Task: estimate the DD-RSH-CAM result for As_Cd in zinc-blende CdTe [F-43m].
Answer: nearest-neighbor As-Te distance (charge state +1) 2.72 Å, arsenic displacement from the lattice site in the +1 charge state 0.09 Å, nearest-neighbor As-Te distance (charge state 0) 2.72 Å, arsenic displacement from the lattice site in the 0 charge state 0.80 Å, nearest-neighbor As-Cd distance (charge state -1) 2.69 Å and arsenic displacement from the lattice site in the -1 charge state 1.04 Å